| Compound | Space group | Theory | VB1–VB2 splitting [eV] |
|---|---|---|---|
| KPb₂InCl₆ | #146 | r2SCAN+rVV10 | 0.78 |
| BrI$_{2}$OTa | C2/m, No. 12 | r2SCAN+rVV10 | 0.07 |
| NZP-type BaO$_{24}$P$_{6}$Zr$_{4}$ | - | DFT-r2SCAN | 0.00 |
| HITeZr | R3m, No. 160 | r2SCAN+rVV10 | 0.33 |
| UI2Br4 | P-1 | r2SCAN+rVV10 | 0.19 |
| Ca4PNSe | Cmcm | DFT-r2SCAN | 0.00 |
| Sm(OH)2Br | P21/m | r2SCAN+rVV10 | 0.05 |
| Sr2Zn2O2SeS | P3m1 | DFT-r2SCAN | 0.00 |
| NiC$_{8}$H$_{12}$S$_{4}$ | P$\bar{1}$, No. 2 | r2SCAN+rVV10 | 0.79 |
| Br$_{10}$NiSc$_{6}$ | P$\bar{1}$, No. 2 | r2SCAN+rVV10 | 0.07 |
| LaCuSnS3 | Cmcm | DFT-r2SCAN | 0.04 |
| Rb2AsBr5 | I4mm | r2SCAN+rVV10 | 0.48 |
| C$_{19}$H$_{13}$ClO | Pc, No. 7 | r2SCAN+rVV10 | 0.12 |
| AlHLiO$_{5}$P | P$\bar{1}$, No. 2 | DFT-r2SCAN | 0.14 |
| F$_{6}$Sn$_{2}$Zn | P2$_{1}$/c, No. 14 | DFT-r2SCAN | 0.00 |
| RbSO3F | Pnma | DFT-r2SCAN | 0.00 |
| AcF$_{8}$Hg$_{2}$Na | P2/m, No. 10 | DFT-r2SCAN | 0.03 |
| CdSc2Se4 | Fd-3m | r2SCAN+rVV10 | 0.00 |
| As$_{2}$K$_{2}$PdSe$_{6}$ | P$\bar{3}$, No. 147 | r2SCAN+rVV10 | 0.33 |
| KAg2BiCl6 | R3 | r2SCAN+rVV10 | 0.00 |
| C$_{8}$H$_{12}$ClNO$_{2}$ | Cc, No. 9 | r2SCAN+rVV10 | 0.00 |
| CaF$_{6}$Sn | Fm$\bar{3}$m, No. 225 | DFT-r2SCAN | 0.00 |
| NaAuF4 | I4/mcm | DFT-r2SCAN | 0.04 |
| ordered NaIn$_{0.75}$Al$_{0.25}$S$_{2}$ | R$\bar{3}$m, No. 166 | DFT-r2SCAN | 0.07 |